First-principles data

Task: estimate the GGA-PBEsol result for Na2BrI [R-3m].
Answer: formation enthalpy -1.54 eV atom⁻¹

Q: What does AM05 give for the scandium rhodium cobalt germanide Sc3RhCo2Ge3 [No. 38]?
A: The electronic DOS in a window of about ±0.2 eV centered on the Fermi energy is 0.527 states/eV per atom.

Q: What does DFT-LDA give for B2 TiRu [No. 221]?
A: The electronic DOS in a window of about ±0.2 eV centered on the Fermi energy is 0.271 states/eV per atom and the mean Fermi velocity ⟨vF⟩ is 7.029 10⁵ m/s.

Task: estimate the BEEF-vdW result for the Ti-Fe-Co compound Ti4FeCo3 [No. 139] (50% unlike-species pairs, I4/mmm ordering).
Answer: electronic DOS in a window of about ±0.4 eV centered on the Fermi energy 0.895 states/eV per atom, electron spin polarization in an energy window around EF 29.40 % and largest atomic spin magnetic moment 0.857 Bohr magnetons

Q: What does MACE-MPA-0 (machine-learned potential) give for Pb6SnSSe6 [No. 160]?
A: The formation enthalpy is -0.55 eV atom⁻¹.

Task: estimate the HLE17 result for the cesium nickel iridium chloride CsNiIrCl6 [No. 149].
Answer: largest atomic spin magnetic moment 1.484 Bohr magnetons

Q: What does PET-OMat-S (machine-learned potential) give for the Cu-Co-Ni compound CuCo2Ni [No. 119]?
A: The modulus of rigidity (Hill average) is 78.29 GPa, the VRH-averaged elastic modulus E is 205.7 GPa, the C11 is 242.4 GPa, the C12 is 145.8 GPa, the C13 is 160.8 GPa and the C33 is 238.4 GPa.

Q: What does SevenNet-l3i5 (machine-learned potential) give for Cd7BeS7Se [No. 160]?
A: The softest optical mode frequency at q = 0 (negative if unstable) is 18.76 1/cm.